Calculated properties

At the r2SCAN level, D019 Fe3Sn shows an orientation-averaged linear CTE (100 K) of 10.8 ×10⁻⁶ K⁻¹, an orientation-averaged linear CTE (200 K) of 14.5 ×10⁻⁶ K⁻¹, an orientation-averaged linear CTE (300 K) of 15.4 ×10⁻⁶ K⁻¹, an orientation-averaged linear CTE (400 K) of 15.8 ×10⁻⁶ K⁻¹, an orientation-averaged linear CTE (500 K) of 16.0 ×10⁻⁶ K⁻¹ and an orientation-averaged linear CTE (700 K) of 16.1 ×10⁻⁶ K⁻¹.

At the r2SCAN level, orthorhombic BaSi2 (Pnma) (at 300 K) shows a median mean free path of heat carriers of 35 nm, a thermal-conductivity-weighted median phonon group velocity of 2.2 km s⁻¹ and a median lifetime of heat-carrying phonons of 15 ps.

According to r2SCAN, Y2Mo4O15 (P21/c) has a frequency of the most intense Raman mode of 971 1/cm, an area percentage of the strongest Raman peak of 27, a scattering efficiency of the strongest Raman line of 310 ×10⁻⁹ per cm per sr, a total Raman scattering efficiency S of 1100 ×10⁻⁹ per cm per sr and a mean ε∞ of 3.41.

According to r2SCAN, magnesium beryllium phosphide (MgBe2P2) (P-3m1) (at 300 K) has a 50% thermal conductivity accumulation frequency of 142 1/cm and a 90% thermal conductivity accumulation frequency of 267 1/cm.

According to r2SCAN, In2SeS2 (I41md) has a powder d_eff of 3.98 pm/V, a d_max for E(2ω) ∥ E(ω) of 9.77 pm/V and a Miller δ of 0.073 pm/V.

At the r2SCAN level, beryllium monosulfide (R3m) (remark: without LO-TO splitting) shows a highest-frequency Γ mode without LO–TO splitting of 673 1/cm.

At the HSE06+SOC level, holes in YHfSbO6 (P-31c) (remark: The holes are so heavy that they may hop rather than move in bands, which the calculation assumes) shows a max. power factor/τ (T = 300 K) of 26 ×10¹⁰ W/(m K² s), a max. power factor/τ (T = 600 K) of 30 ×10¹⁰ W/(m K² s) and a max. power factor/τ (T = 900 K) of 29 ×10¹⁰ W/(m K² s).

According to HSE06+SOC, full-Heusler AuBa2Sb has a ni at 600 K of 1.6e+16 per cm³ and a ni at 900 K of 5.9e+17 per cm³.

At the r2SCAN level, calcium platinum oxide (Ca4PtO6) (R-3c) (at 600 K) shows a single-grain lattice thermal conductivity κl (a axis, 100 nm grain) of 1.7 W/(m K), an intragranular κ_lat along the b axis (grain size 100 nm) of 1.7 W/(m K) and a single-grain lattice thermal conductivity κl (c axis, 100 nm grain) of 2.5 W/(m K).

According to r²SCAN+rVV10, barium gallium aluminum telluride (Ba2GaAlTe5) (Cmc21) has a formation energy from the elements of -1.17 eV per atom.

According to r²SCAN+SOC, holes in O2S3Sb2Sr2 (C2/m) has a thermopower S with 1e+18 carriers/cm³ at 300 K of 468 μV K⁻¹, a thermopower S with 1e+19 carriers/cm³ at 300 K of 273 μV K⁻¹, a thermopower S with 1e+20 carriers/cm³ at 300 K of 106 μV K⁻¹ and a thermopower S with 1e+21 carriers/cm³ at 300 K of 43 μV K⁻¹.

At the r2SCAN level, NbAu2 (P6/mmm) (at 600 K) (remark: These force constants put the top of the spectrum at 198 cm⁻¹, where frozen waves give 189, so the fit is doubtful; metallic, and in good metals electrons carry most of the heat; by PBEsol + spin-orbit coupling, their part is 53 W/(m K) at 300 K; the lattice part leaves out scattering by electrons, so may be too high) shows a κL along a of 2.6 W/(m K), a κph ∥ b of 2.6 W/(m K) and a lattice thermal conductivity along [001] of 10 W/(m K).

At the r2SCAN level, strontium magnesium aluminum nitride (SrMg2Al2N4) (Cm) shows a stiffness coefficient c44 of 87.1 GPa, a stiffness coefficient c55 of 113 GPa, a stiffness coefficient c66 of 91.6 GPa, a stiffness coefficient c15 of 1.0 GPa, a stiffness coefficient c25 of -1.8 GPa and a stiffness coefficient c35 of 0.2 GPa.

According to r²SCAN+rVV10, TeO3 (C2/m) (at 600 K) has a median heat-carrier speed in the least thermally conductive direction of 1.3 km s⁻¹ and a median τph (heat carriers, lowest-κ direction) of 18 ps.

According to r2SCAN, LaNOSr (R3m) (at 300 K) has a median mean free path of heat carriers of 16 nm, a thermal-conductivity-weighted median phonon group velocity of 2.7 km s⁻¹ and a median lifetime of heat-carrying phonons of 5.7 ps.

According to r²SCAN and r²SCAN+rVV10, thallium niobium selenide (Tl3NbSe4) (I-43m) (remark: signs depend on the cell's orientation) has a lattice-mediated part of the Pockels coefficient r41 of 0.04 pm/V.

According to r²SCAN+SOC, electrons in ErSCl (Pmmn) has a (S²σ/τ)_max at T = 300 K subject to abs(S) ≥ 100 μV/K of 17 ×10¹⁰ W/(m K² s).

At the r²SCAN+rVV10 and r²SCAN level, ordered Sn0.75Ge0.25S (Pm) shows a stiffness coefficient c44 of 26.5 GPa, a stiffness coefficient c55 of 24.7 GPa, a stiffness coefficient c66 of 38.3 GPa, a stiffness coefficient c15 of -0.8 GPa, a stiffness coefficient c25 of 1.5 GPa and a stiffness coefficient c35 of 0.7 GPa.

At the r²SCAN+rVV10 level, SrAu2GeSe2S2 (C2) shows a formation energy relative to the convex hull of 55 meV atom⁻¹, a cohesive energy per atom of 3.90 eV per atom, a mass per unit volume of 6.40 g cm⁻³ and a ΔHf (incl. SOC) of -0.736 eV per atom.

At the r2SCAN level, calcium hafnium oxide (R-3) (at 300 K) shows a κL along a of 11 W/(m K), a κph ∥ b of 11 W/(m K) and a lattice thermal conductivity along [001] of 7.9 W/(m K).

At the r2SCAN level, sodium hexafluorobismuthate (R-3) shows an isochoric specific heat capacity (298 K) of 0.492 J/(g K).

At the r2SCAN level, potassium zinc antimonide (KZnSb) (P-6m2) shows a refractive index for light polarized perpendicular to the c axis of 3.424 and a n (E ∥ c) of 2.049.

At the r2SCAN level, calcium magnesium selenide (CaMg5Se6) (C2/m) (at 300 K) shows a κL along a of 4.0 W/(m K), a κph ∥ b of 2.9 W/(m K) and a lattice thermal conductivity along [001] of 3.9 W/(m K).

At the r²SCAN+rVV10 level, SeSr3Te2 (P-3m1) shows a Sr RMS displacement per axis at 0 K of 0.045 Å, a Te RMS displacement per axis at 0 K of 0.040 Å and a Se RMS displacement per axis at 0 K of 0.045 Å.